First-principles data

Q: What does DFT-r2SCAN give for an O atom (bonded to 3 In; 3.95 Å from the defect) at interstitial H (charge -1; as a hydroxyl; nearest metals Zn at 2.4 Å, Zn at 2.4 Å, Ga at 2.6 Å, In at 2.9 Å and In at 3.5 Å) in amorphous InGaZnO4 of low density (5.24 g/cm³) (remark: such values missed their lab check; a learned potential made the glass; it may ionize in a larger cell; metals trap two of the electrons, and in HSE06 such forms are almost never as stable as charge +1)?
A: The ¹⁷O quadrupolar coupling constant C_Q is 4.59 MHz and the quadrupole asymmetry parameter η is 0.59.